PdTe2Cl6 in P-1 by DFT-PBEsol => refractive index from the PBEsol electronic dielectric constant 2.24, lowest phonon energy at the wavevector connecting the VBM and CBM 3.7 meV